First-principles data

We ran harmonic transition-state theory on rev-vdW-DF2 on the reaction HfH(cyclo[CCHCHCHCH])(NH)Cl* → Hf(cyclo[CCHCHCHCH])(NH)Cl* + H* on Hf/N-terminated HfN(100) (remark: this method missed its lab check on barriers) and found that its log₁₀ of the forward rate constant k_f (s⁻¹) at 200 °C is 5.7, its log₁₀ of the forward rate constant k_f (s⁻¹) at 300 °C is 6.9, its log₁₀ of the forward rate constant k_f (s⁻¹) at 400 °C is 7.7 and its log₁₀(k_−1/s⁻¹), reverse step, per site with θ = 1 for each reacting adsorbate, T = 300 °C is 9.9.
When the reaction Ru(C6H6)(chd)* → Ru(cyclo[CCHCHCHCHCH])(chd)* + H* on Al-terminated RuAl(100) precovered with 1.9 CH3CH(CH2)CH3 per nm² (1.61 nm² cell, chd: 1,3-cyclohexadiene) is calculated with harmonic transition-state theory on optB88-vdW//rev-vdW-DF2 (remark: the same calculation in rev-vdW-DF2 missed its lab check on clean surfaces' barriers; the barrier may be too low, as DFT didn't follow the whole path; may be too fast, as any rise to the separated fragments isn't counted), the log₁₀ of the forward rate constant k_f (s⁻¹) at 200 °C is 8.6, the log₁₀ of the forward rate constant k_f (s⁻¹) at 300 °C is 9.3 and the log₁₀ of the forward rate constant k_f (s⁻¹) at 400 °C is 9.9.
We ran harmonic transition-state theory on RPBE//rev-vdW-DF2 on the reaction SiH3Cl* → SiH3* + Cl* on Si-terminated TaSi2(10-12) precovered with 11.8 Si per nm² (1.53 nm² cell) (remark: the reactant is unbound in this method, so this means little) and found that its log₁₀ of the forward rate constant k_f (s⁻¹) at 200 °C is 6.0, its log₁₀ of the forward rate constant k_f (s⁻¹) at 300 °C is 7.0 and its log₁₀ of the forward rate constant k_f (s⁻¹) at 400 °C is 7.6.
When the surface reaction Si2H6_ad → SiH3SiH2_ad + H_ad on Si-terminated MoSi2(112) (tetragonal phase) in the presence of 4.8 coadsorbed Cl per nm² (in-plane cell area 1.24 nm²) is calculated with harmonic transition-state theory on rev-vdW-DF2 (remark: this method missed its lab check on clean surfaces' barriers; the surface itself rearranges; the layer rearranges into a higher form than its reference, and a lower one may exist; only an estimate, as no saddle converged), the log₁₀ of the forward rate constant k_f (s⁻¹) at 200 °C is 8.5, the log₁₀ of the forward rate constant k_f (s⁻¹) at 300 °C is 9.1, the log₁₀ of the forward rate constant k_f (s⁻¹) at 400 °C is 9.4 and the log₁₀(k_−1/s⁻¹), reverse step, per site with θ = 1 for each reacting adsorbate, T = 300 °C is 5.7.
When CH3CH(CH3)NC(CH2)NCH(CH3)CH3(ads) → CH3CH(CH3)NC(CH2)NC(CH3)CH3(ads) + H(ads) on Al/Cu-terminated η2-CuAl(001) in the b < c < a axis setting is calculated with harmonic transition-state theory on rev-vdW-DF2 (remark: this method missed its lab check on barriers), the log₁₀ of the forward rate constant k_f (s⁻¹) at 200 °C is 1.9, the log₁₀ of the forward rate constant k_f (s⁻¹) at 300 °C is 4.0, the log₁₀ of the forward rate constant k_f (s⁻¹) at 400 °C is 5.4 and the log₁₀(k_−1/s⁻¹), reverse step, per site with θ = 1 for each reacting adsorbate, T = 300 °C is 7.8.
When the reaction Rh(CH2CHCHCH2)(Cp)* → Rh(CH2CHCHCH)(Cp)* + H* on Rh(111) is calculated with harmonic transition-state theory on RPBE//rev-vdW-DF2 (remark: an adsorbate's ring lies on the surface, and has nearly left its metal; DFT didn't follow the whole path), the log₁₀ of the forward rate constant k_f (s⁻¹) at 200 °C is 4.3, the log₁₀ of the forward rate constant k_f (s⁻¹) at 300 °C is 5.7 and the log₁₀ of the forward rate constant k_f (s⁻¹) at 400 °C is 6.7.
When H2O* → OH* + H* on Ru(0001) at a MeCp precoverage of 1.9 nm⁻² (in-plane cell area 1.59 nm²) is calculated with harmonic transition-state theory on r2SCAN+rVV10//rev-vdW-DF2 (remark: the same calculation in rev-vdW-DF2 missed its lab check on clean surfaces' barriers), the log₁₀ of the forward rate constant k_f (s⁻¹) at 200 °C is 7.2, the log₁₀ of the forward rate constant k_f (s⁻¹) at 300 °C is 8.1, the log₁₀ of the forward rate constant k_f (s⁻¹) at 400 °C is 8.8 and the log₁₀(k_−1/s⁻¹), reverse step, per site with θ = 1 for each reacting adsorbate, T = 300 °C is 1.3.
When the reaction MoCl2* → MoCl* + Cl* on Si-terminated Mo5Si3(110) is calculated with harmonic transition-state theory on r2SCAN+rVV10//rev-vdW-DF2 (remark: the same calculation in rev-vdW-DF2 missed its lab check on barriers; the barrier may be too low, as DFT didn't follow the whole path), the log₁₀ of the forward rate constant k_f (s⁻¹) at 200 °C is -1.1, the log₁₀ of the forward rate constant k_f (s⁻¹) at 300 °C is 1.5, the log₁₀ of the forward rate constant k_f (s⁻¹) at 400 °C is 3.3 and the log₁₀(k_−1/s⁻¹), reverse step, per site with θ = 1 for each reacting adsorbate, T = 300 °C is 3.3.
When the dissociation of adsorbed (CH3)2NNH2 into adsorbed CH3N(CH2)NH2 and H on CH2CHCH2-precovered Mo(110) (2.7 CH2CHCH2 per nm²) (in-plane cell area 1.12 nm²) is calculated with harmonic transition-state theory on rev-vdW-DF2 (remark: this method missed its lab check on clean surfaces' barriers; may be too fast, as any rise to the separated fragments isn't counted), the log₁₀ of the forward rate constant k_f (s⁻¹) at 200 °C is 8.9, the log₁₀ of the forward rate constant k_f (s⁻¹) at 300 °C is 9.4 and the log₁₀ of the forward rate constant k_f (s⁻¹) at 400 °C is 9.7.
We ran harmonic transition-state theory on optB88-vdW//rev-vdW-DF2 on the reaction Ni(EtCp)2* + H* → Ni(EtCp)* + EtCpH* on Ni/Si-terminated NiSi(111) precovered with 2.6 H per nm² (1.54 nm² cell, EtCpH: 1-ethylcyclopentadiene) (remark: the same calculation in rev-vdW-DF2 missed its lab check on clean surfaces' barriers; the layer rearranges into a higher form than its reference, and a lower one may exist; the barrier may be too low, as DFT didn't follow the whole path; DFT didn't follow the whole path; the saddle is mainly another motion than the bond's breaking; may be too fast, as any rise to the separated fragments isn't counted) and found that its log10(k_f/s⁻¹) at 200 °C, per site at unit coverages is 1.0, its log10(k_f/s⁻¹) at 300 °C, per site at unit coverages is 3.2 and its log10(k_f/s⁻¹) at 400 °C, per site at unit coverages is 4.7.
We ran harmonic transition-state theory on RPBE//rev-vdW-DF2 on the reaction TiF4* + Al* → TiF3* + AlF* on Al-terminated Al3Ti(110) precovered with 17.1 Al per nm² (in-plane cell area 1.4 nm²) (remark: the surface itself rearranges; the layer rearranges into a higher form than its reference, and a lower one may exist; a structure isn't fully relaxed; the barrier may be too low, as DFT didn't follow the whole path; DFT didn't follow the whole path; may be too fast, as any rise to the separated fragments isn't counted) and found that its log10(k_f/s⁻¹) at 200 °C, per site at unit coverages is 13.0, its log10(k_f/s⁻¹) at 300 °C, per site at unit coverages is 13.1 and its log10(k_f/s⁻¹) at 400 °C, per site at unit coverages is 13.1.
We ran harmonic transition-state theory on rev-vdW-DF2 on the reaction Al(C2H5)3* → Al(C2H5)2* + C2H5* on Al-terminated γ-TiAl(110) precovered with 17.5 Al per nm² (in-plane cell area 1.37 nm²) (remark: this method missed its lab check on clean surfaces' barriers; no saddle was found on the path; may be too fast, as any rise to the separated fragments isn't counted) and found that its log₁₀ of the forward rate constant k_f (s⁻¹) at 200 °C is 11.9, its log₁₀ of the forward rate constant k_f (s⁻¹) at 300 °C is 12.1, its log₁₀ of the forward rate constant k_f (s⁻¹) at 400 °C is 12.3 and its log10 of the reaction probability per gas-surface collision at 300 °C is 0.0.